First-principles data

When As3Ni4Sr2Zn (P-4m2) is calculated with r2SCAN, the occupation n_4p per As atom is 4.2 and the As 4p-band center vs. EF (occupied states) is -3.84 eV. When CuLuS3Sr (Cmcm) is calculated with r2SCAN, the occupation n_5d per Lu atom is 2.0, the occupation n_4f per Lu atom is 14, the normalized first moment of the occupied Lu 4f projected density of states about the VBM is -4.54 eV, the occupation n_3d per Cu atom is 9.7, the normalized first moment of the occupied Cu 3d projected density of states about the VBM is -1.96 eV and the occupation n_3p per S atom is 5.0. When scheelite-type AsO4Sm is calculated with r2SCAN, the occupation n_5d per Sm atom is 1.1, the normalized first moment of the occupied Sm 5d projected density of states about the VBM is -2.96 eV, the occupation n_4s per As atom is 0.5, the normalized first moment of the occupied As 4s projected density of states about the VBM is -8.10 eV, the occupation n_4p per As atom is 1.2 and the normalized first moment of the occupied As 4p projected density of states about the VBM is -4.61 eV. When FeO6PdPt2 (Cmmm) is calculated with r2SCAN+U, the occupation n_2p per O atom is 4.9 and the normalized first moment of the occupied O 2p projected density of states about the VBM is -4.85 eV.